DFT results

Formula	Space group	Functional	Remark	ω_max(Γ) [1/cm]
Ag2 B1 C2	#139	GGA-PBEsol	without LO-TO splitting	1463